DD-PBE0 on HSE06 geometries predicts that Ga on P's site in zinc-blende GaP [F-43m] (charge -1, spin 1/2, about Cs symmetry, nucleus: P with 4 Ga at 2.35 to 2.41 Å, 3.78 Å from the atom with the most spin, mean of 2 alike) (remark: the isotropic part lacks core polarization) has an isotropic component of the phosphorus-31 hyperfine tensor of 59.9 MHz and a ³¹P dipolar HFC A_dip (A∥ = A_iso + 2A_dip) of 16.2 MHz.